DFT results

1. monoclinic SrIr2O5 [C2/m]: DFT (r2SCAN) (remark: the magnetic order is undecided) magnetization M 0.06 μB/atom
2. BaZnSnSe4 [I222]: DFT (r2SCAN) magnetization M 0.00 μB/atom